DFT results

Within r2SCAN+rVV10, P21/m MoTe2(001) on Pm-3m CsHgF3(110) (remark: this method failed a lab check: work of separation) is found to have a work of separation (WoS) of 0.355 J/m^2.

AlInP₂(112) [zincblende (110)] on top of ZnF₂(100) was studied in r2SCAN+rVV10, where its work of separation (WoS) equals 1.21 J/m^2, its shortest nearest-neighbour distance across the interface equals 1.77 Å and its interface dipole potential step ΔV equals -0.108 eV.

Within r2SCAN+rVV10, MoB(001) on top of InSb(110) (remark: this method failed a lab check: work of separation) is found to have a work of separation (WoS) of 1.30 J/m^2.

Within r2SCAN+rVV10, V(110) on top of Y₂O₃(110) (remark: this method failed a lab check: work of separation) is found to have a work of separation (WoS) of 1.73 J/m^2.

Within r2SCAN+rVV10, Ag(001) on C-ended W2C(110) (ζ-Fe2N structure) is found to have an interfacial cleavage energy of 1.97 J/m^2, a work of adhesion (limited to the metal's work of cohesion) of 1.97 J/m^2, a contact angle (CA) of 58.7 deg and an interfacial distance of 2.00 Å.

Al(110) on top of cubic ZnS(110) was studied in r2SCAN+rVV10 (remark: this method failed a lab check: work of separation), where its work of separation (WoS) equals 0.652 J/m^2.

Within r2SCAN+rVV10, ZrN(100) on top of AgCd₂GaS₄(100) (remark: this method failed a lab check: work of separation) is found to have a work of separation (WoS) of 1.31 J/m^2.

ZnSnAs₂(100) on top of Ar(100) was studied in r2SCAN+rVV10, where its work of separation (WoS) equals 0.0190 J/m^2, its shortest nearest-neighbour distance across the interface equals 3.66 Å and its interface dipole potential step ΔV equals -0.271 eV.